RPBE on rescaled r2SCAN geometries gives cleavage through a sheet of Si on Ir sites in the (111) plane of Ir (space group Fm-3m) (3.91 Si per nm² or 1 per 4 primitive cells of the plane, neutral cell, cut between atomic planes 2.22 Å apart) (remark: not checked against measurements) a change in work of separation per Si solute atom vs. the undoped crystal, without surface relaxation of -0.44 eV, a rigid-block cohesive strength estimated at the separation of maximum traction in r2SCAN of 34.3 GPa and a relative change in cohesive strength vs. the pure crystal (estimated at the r2SCAN peak-stress separation) of -8.0 %.